DFT results

Crystal	Symmetry	System	Theory	Remark	Result	experimental value
Ti3MoSi2	P-3m1	-	PBEsol	-	bulk elastic modulus 174 GPa	-
BaCrF6	R-3m	+1% biaxial strain in the (0001) plane	r²SCAN+rVV10	doubtful: the run may have ended in a false, metastable or unconverged electronic or spin state	density of states N(E) averaged over approximately E_F ± 0.2 eV 0.635 states/eV per atom; spin polarisation of the electronic states near the Fermi level 100 %	-
AgGa5S8	No. 216	at the lattice parameters of Sc5AgS8	HSE06	-	theoretical band gap E_g 0.5 eV	-
AlPtRhMn	No. 216	-	r²SCAN-L	-	heat of formation -0.8 eV per atom	-
ScY2MgN	No. 123	-	r²SCAN+D3(BJ)	-	mean atomic volume 21 Å3/atom	-
WIr4Al5	P4/mmm	-	OFR2	-	heat of formation -0.7 eV per atom	-
CoHfSrAs2	No. 119	-	PBEsol	-	heat of formation -0.8 eV per atom	-
cadmium indium selenide	No. 97	-	HSE12s	-	theoretical band gap E_g 0.0 eV	CdIn2Se4 (α, P-42m): band gap 1.55 eV (indirect, photoconductivity)
Y3SeS2F3	R32	-	PBEsol	-	heat of formation -3.0 eV per atom	-
trigonal dititanium carbide	No. 166	-	HSE06	-	density of states N(E) averaged over approximately E_F ± 0.2 eV 0.511 states/eV per atom; ⟨v_F⟩ 3.804 10⁵ m/s	-
In3AuAs2Te2	No. 115	at a pressure of 8 GPa	PBEsol+D4	-	mean atomic volume 27 Å3/atom	-
Al2Ga3InAs6	No. 156	-	HSE06	-	theoretical smallest direct gap 1.045 eV	-
Mo3S3Se2Te	No. 8	-0.75% (001) biaxial strain	MACE-MPA-0+D3(BJ) (machine-learned potential)	-	mean atomic volume 20 Å3/atom	-
Mg5SSe4	I4/mmm	-	r2SCAN	-	lowest zone-center optical phonon frequency (negative if imaginary) 68.47 cm-1	-
GaAlIn4N6	No. 6	+1% uniaxial deformation along [100]	r2SCAN	without LO-TO splitting	highest Γ-point phonon frequency 681 cm-1	-
In2BP3	No. 119	-	PET-OMAD-S (machine-learned potential)	-	mean atomic volume 20 Å3/atom	-
ordered Zn0.5Cd0.5At2	No. 17	+3.6% shear, axes [010] and [001]	LDA	doubtful: it relaxed to a cell whose proportions differ from the given one's by over 8%	theoretical smallest direct gap 1.386 eV	-
PdSrP	No. 109	under uniaxial strain of -1.5% in the [100] direction, other dimensions fixed	PBEsol	-	theoretical band gap E_g 0.0 eV	-
SrBaK2I6	No. 146	-	WC	doubtful: it includes the strain energy of another functional's geometry	heat of formation -1.8 eV per atom	-
MgSr4Te5	No. 139	-	r2SCAN	-	electron effective mass 0.38 m_e	-
Cd2ZnTe3	P3m1	-0.5% biaxial strain in the (0001) plane	HSE06	-	theoretical smallest direct gap 1.549 eV; E(ε) − E(0) 0.402 meV per atom; average in-plane stress (tensile positive) -0.388 GPa	-
WZr5	No. 12	-	MACE-MPA-0 (machine-learned potential)	-	mean atomic volume 22 Å3/atom	-
SrGeCl6	Fm-3m	-	r2SCAN	without LO-TO splitting	highest Γ-point phonon frequency 342 cm-1	-
PtNiCo4Fe6	No. 12	-	PBEsol+DMFT	-	max. long-lived d moment (PM state) 2.321 Bohr magnetons; maximum short-time (τ = 0) d-shell moment 2.626 Bohr magnetons	-